DFT results

With DFT (LDA), we obtain for V₇Cr (I4/mmm) a near-Fermi-level density of states (DOS, window half-width ≈ 0.4 eV) of 1.528 states/eV per atom.